DFT-r2SCAN predicts that Na5LiB6O12 (space group C2) has a cell volume per atom of 8.2 Å3/atom.

r2SCAN+DMFT at 600 K with a fixed double counting gives NiSe₂ (nickel diselenide) (space group Pnma) (double counting: fixed, bands: r2scan, kelvin: 600) a magnetic-ion character at the poorer band edge in DMFT, set to 0 if gapless or if a wide band determines the gap of 0.00 %.